At the rev-vdW-DF2//r2SCAN+rVV10 level, the etch step *WOCl2 + *Cl → WOCl3(g) (the W is an adatom, and takes Cl from the terrace) on W(110) with 0.9×10¹⁴ Cl/cm² on its terrace (simulation cell with a 1.13 nm² cross-section parallel to the surface) (remark: not checked against measurements; a higher saddle may lie on the way) shows a kinetic barrier of 1.06 eV and an E_TS − E_products(ads) of 0.11 eV.
According to LAK with a full core hole on r2SCAN geometries, an O atom (neighbours Ga at 1.89 Å (which has 4 O), Ga at 2.05 Å (5 O), In at 2.32 Å (5 O), In at 2.35 Å (5 O); 2.8 Å from the defect) at an O vacancy (charge 0; the missing O was bonded to 3 In and 1 Zn; nearest metals Zn at 1.6 Å, In at 1.6 Å, In at 2.3 Å, In at 2.5 Å and Ga at 3.6 Å) in amorphous InGaZnO4 (a-InGaZnO4) (spectrum broadened by 1 eV, photon energies calibrated using the experimental ZnO peak) (remark: such values missed their lab check; a learned potential made the glass) has an O K-edge onset energy (σ = 0.25 Mb) of 531.71 eV, a centre of gravity of the oxygen K-edge X-ray absorption spectrum over 528–548 eV of 538.47 eV, a 1st peak energy in O K-XANES (of 2 peaks) of 535.1 eV and an O K-edge XAS peak position (peak 2 of 2) of 537.8 eV.
According to HSE06 hybrid DFT, Al diffusing interstitially in o-hafnium(IV) oxide (Pca21) (path: the lowest for long-range travel along one line, charge +1) (remark: not checked against measurements) has a migration energy ΔE_m of 2.19 eV, a migration volume ΔV_m = ∂E_m/∂P of 6.8 Å3, a dE_m/dε for in-plane biaxial strain, (001) plane (ε > 0 in tension) of -150 meV/% and a strain sensitivity of the diffusion (migration) barrier, ∂E_m/∂ε, uniaxial stress along [100], tension positive of -142 meV/%.
At the transition-state theory on r2SCAN+rVV10 level, the reaction O-H* + HfCl4 → O-HfCl3* + HCl at a full inhibitor layer of (dimethylamino)trimethylsilane (bound by SiMe3(NMe2) + H* → SiC3H9* + C2H7N; 3.0 per nm²), less one molecule per cell, on hydroxylated m-ZrO2(-111) with 4.5 bridging OH/nm² (10 Pa gas pressure, 1.33 nm² cell) (remark: not checked against measurements; with estimated vibrations) shows a log10 of the desorption rate constant of the gaseous product in s⁻¹ at 250 °C of 13.0 and a log10 of the reaction probability at 250 °C of 0.0.
At the transition-state theory on HSE06-D3(BJ)//r2SCAN+rVV10 level, the reaction Ru(tmm)(CO)3 → Ru(tmm)(CO)2* + CO (Ru(tmm)(CO)3 = tricarbonyl(trimethylenemethane)ruthenium) at a full inhibitor layer of 1,2,4-triazole (bound by triazole + NH2* → C2H2N3* + NH3; 3.4 per nm²) on amorphous Si3N4 with 4.3×10¹⁴ cm⁻² NH2 and 4.3×10¹⁴ cm⁻² NH (10 Pa gas pressure, 1.16 nm² cell) (remark: not checked against measurements; a higher saddle may lie on the way; its edge-sharing tetrahedra may be unusually reactive; one patch of a glass that a learned potential made; the slab has a lower form; with estimated vibrations) shows a decadic logarithm of the rate coefficient in s⁻¹ for reaction out of the adsorbed state at 250 °C of -5.8.
At the r2SCAN meta-GGA level, Cu occupying Al sites at the (211) twin boundary of θ-CuAl2 (on an Al site 1.3 Å from the boundary plane, one antisite atom per 0.74 nm²) (remark: not checked against measurements) shows an energy change on moving the solute from a substitutional site in bulk CuAl2 to the segregation site of -0.39 eV.
According to r2SCAN+rVV10, the etch step CH3Cl(g) → CH3 (on 1 O) + Cl (on 1 Ti) (CH3Cl breaking its C-Cl bond) on SrTiO3(001) (tetragonal phase, TiO2 termination, no adsorbates) (simulation cell with a 1.21 nm² cross-section parallel to the surface) (remark: not checked against measurements) has an energy of adsorption before the reaction step (negative if bound) of -0.66 eV and a reaction energy from the separated reactants to the product of -1.48 eV.
At the ωB97M-V//ωB97X-D3(BJ) level, the gas-phase dissociation MoCp2Br2⁺ → MoCpBr2 + Cp⁺ (remark: not checked against measurements) shows a dissociation energy (T = 0 K) of 4.28 eV.
According to r2SCAN meta-GGA, Ti solute at the (11-21)[1-100] symmetrical tilt grain boundary in hcp Ru (in the boundary plane on an Ru site, 1 solute per 0.84 nm²) (remark: this method missed its lab check) has a solute binding energy relative to a substitutional site in bulk Ru, negative if bound of -0.33 eV.
At the PBEsol on rescaled r2SCAN geometries level, a freestanding 0.44-nm-diameter nanowire oriented along the [010] direction of TiSi2 (titanium disilicide) (Fddd) (bulk lattice parameters ordered a < b < c, periodic unit Ti3Si6 with 9 atoms, at 300 K, I ∥ wire axis) (remark: not checked against measurements; partly reconstructed from the ideal cut) shows a ballistic conductance at -0.2 eV relative to the Fermi level of 0.720 G₀, a ballistic conductance at -0.1 eV relative to the Fermi level of 0.0945 G₀, a ballistic conductance at +0.1 eV relative to the Fermi level of 0.164 G₀ and a ballistic conductance at +0.2 eV relative to the Fermi level of 0.949 G₀.
At the LAK level, B1 lanthanum monoselenide (at the r2SCAN equilibrium geometry) (remark: without dispersion, so weakly bound layers or chains may lie too far apart) shows an areal ballistic conductance for transport normal to the (001) plane of 0.586 ×10¹⁵ S/m², an areal ballistic conductance for transport normal to the (110) plane of 0.612 ×10¹⁵ S/m² and an areal ballistic conductance for transport normal to the (111) plane of 0.623 ×10¹⁵ S/m².
At the HSE06-D3//r2SCAN+rVV10 level, SiMe3(NMe2) adsorbed on amorphous SiO2 with 4.1 F per nm² (undissociated, 0.69 molecules/nm²) (remark: not checked against measurements; one small patch, and a learned potential made the glass; the surface is metastable, as it has a lower form) shows a ΔE_ads (negative means binding) of -0.75 eV.